[CHGNet 0.3.0 (machine-learned potential)] FeCo3 (space group Pmm2), +1% biaxial strain in the (001) plane: E_strained − E_unstrained = 1.059 meV atom⁻¹, average in-plane stress (σ_xx + σ_yy)/2 (tensile > 0) = 1.439 GPa
[LDA] gamma-indium monoselenide, -1% uniaxial strain parallel to [0001]: E_strained − E_unstrained = 0.478 meV atom⁻¹, uniaxial stress σ (positive in tension) = -0.360 GPa
[PBEsol] cubic strontium fluoride (space group Fm-3m), under biaxial strain of +0.5% in the (110) plane: E_strained − E_unstrained = 0.305 meV atom⁻¹, average in-plane stress (σ_xx + σ_yy)/2 (tensile > 0) = 0.612 GPa
[GFN1-xTB (tight binding)] ordered Hf0.25Ti0.75O2 (space group C222), under biaxial strain of -2% in the (001) plane: E_strained − E_unstrained = 5.235 meV atom⁻¹, average in-plane stress (σ_xx + σ_yy)/2 (tensile > 0) = -3.984 GPa
[rev-vdW-DF2] bismuth trisulfide (space group R-3m), under biaxial strain of -0.75% in the (0001) plane: E_strained − E_unstrained = 0.945 meV atom⁻¹, average in-plane stress (σ_xx + σ_yy)/2 (tensile > 0) = -0.735 GPa
[PET-OMAD-S (machine-learned potential)] AgBiOTe (space group P4/nmm), +3.38% shear, axes [100] and [001]: E_strained − E_unstrained = 2.209 meV atom⁻¹, shear stress τ = 0.979 GPa
[PBE] Ni3Pb2S2 (space group R-3m), +1.5% biaxial strain in the (0001) plane: E_strained − E_unstrained = 1.925 meV atom⁻¹, average in-plane stress (σ_xx + σ_yy)/2 (tensile > 0) = 1.265 GPa
[PBEsol] YInGa2Al2P6 (space group Cm), (010) biaxial strain, ε_∥ = -2.4%, ε_⊥ = 0: E_strained − E_unstrained = 14.78 meV atom⁻¹, average in-plane stress (σ_xx + σ_yy)/2 (tensile > 0) = -4.430 GPa
[PET-OMat-S (machine-learned potential)] tetragonal SRO (space group I4/mcm), +3% uniaxial strain parallel to [110]: E_strained − E_unstrained = 6.584 meV atom⁻¹, uniaxial stress σ (positive in tension) = 5.330 GPa
[CHGNet 0.3.0 (machine-learned potential)] zirconium titanium nitride (ZrTi2N3) (space group C2/m), under biaxial strain of +1.2% in the (010) plane: E_strained − E_unstrained = 2.545 meV atom⁻¹, average in-plane stress (σ_xx + σ_yy)/2 (tensile > 0) = 3.180 GPa
[PBEsol] indium gallium phosphide (In5GaP6) (space group P-4m2), +2% uniaxial strain parallel to [001]: E_strained − E_unstrained = 1.743 meV atom⁻¹, uniaxial stress σ (positive in tension) = 1.262 GPa
[PBEsol] GeBi2Te4, atomically thin sheet, +2% in-plane biaxial strain: E_strained − E_unstrained = 5.276 meV atom⁻¹, average in-plane stress (tensile positive) = 1.980 N/m
[r2SCAN] indium gallium sulfide (InGaS3) (space group R3c), under biaxial strain of -3% in the (0001) plane: E_strained − E_unstrained = 22.29 meV atom⁻¹, average in-plane stress (σ_xx + σ_yy)/2 (tensile > 0) = -6.111 GPa
[PET-OMat-S (machine-learned potential)] Mn2NiS2Se (space group P3m1), -2% biaxial strain in the (11-20) plane: E_strained − E_unstrained = 5.774 meV atom⁻¹, average in-plane stress (σ_xx + σ_yy)/2 (tensile > 0) = -3.079 GPa
[GFN1-xTB (tight binding)] 4H-silicon carbide, under biaxial strain of +1.5% in the (0001) plane: E_strained − E_unstrained = 7.588 meV atom⁻¹, average in-plane stress (σ_xx + σ_yy)/2 (tensile > 0) = 7.005 GPa
[PET-OMAD-S (machine-learned potential)] indium monosulfide, atomically thin sheet, uniaxially strained by +4.5% along a shortest lattice vector, transverse dimensions unchanged: E_strained − E_unstrained = 10.41 meV atom⁻¹, σ_2D (uniaxial, tensile positive) = 2.236 N/m
[PET-MAD-S 1.6+D3(BJ) (machine-learned potential)] TiSiC2 (space group P6_3mc), under biaxial strain of +1.6% in the (11-20) plane: E_strained − E_unstrained = 7.242 meV atom⁻¹, average in-plane stress (σ_xx + σ_yy)/2 (tensile > 0) = 6.203 GPa
[r2SCAN] indium gallium nitride (In5GaN6) (space group P3m1), uniaxial ε_[11-20] = -3%, ε_⊥ = 0: E_strained − E_unstrained = 10.47 meV atom⁻¹, uniaxial stress σ (positive in tension) = -7.324 GPa
[PBEsol] CsSnBr2I (space group Amm2), uniaxial ε_[001] = +2%, ε_⊥ = 0: E_strained − E_unstrained = 1.714 meV atom⁻¹, uniaxial stress σ (positive in tension) = 0.684 GPa
[SevenNet-l3i5 (machine-learned potential)] dihafnium sulfide (space group P6_3/mmc), (0001) biaxial strain, ε_∥ = -2.4%, ε_⊥ = 0: E_strained − E_unstrained = 22.36 meV atom⁻¹, average in-plane stress (σ_xx + σ_yy)/2 (tensile > 0) = -8.012 GPa
[rVV10] ordered W0.25Mo0.75Se0.5Te1.5 (space group P3m1), +1.5% uniaxial strain parallel to [0001]: E_strained − E_unstrained = 0.791 meV atom⁻¹, uniaxial stress σ (positive in tension) = 0.648 GPa
[PET-OMat-S (machine-learned potential)] hafnium niobium titanium carbide (Hf2NbTi2C5) (space group Imm2), (001) biaxial strain, ε_∥ = +2%, ε_⊥ = 0: E_strained − E_unstrained = 16.34 meV atom⁻¹, average in-plane stress (σ_xx + σ_yy)/2 (tensile > 0) = 10.98 GPa
[PBEsol] cesium iodide (space group Fm-3m), (111) biaxial strain, ε_∥ = +3%, ε_⊥ = 0: E_strained − E_unstrained = 6.106 meV atom⁻¹, average in-plane stress (σ_xx + σ_yy)/2 (tensile > 0) = 0.560 GPa
[PET-OMat-S (machine-learned potential)] ordered Ge0.5SiSn0.5C (space group P3m1), under biaxial strain of +2.25% in the (0001) plane: E_strained − E_unstrained = 10.62 meV atom⁻¹, average in-plane stress (σ_xx + σ_yy)/2 (tensile > 0) = 4.662 GPa